We ran r2SCAN with the gap of HSE06, with independent particles on CdSbO2Br (Cmcm) (gap: HSE06, wavelength: 193, period: 100, width: 30, height: 150) and found that its film refractive index at 193 nm is 2.45 and its extinction coefficient k of the film at 193 nm is 1.07.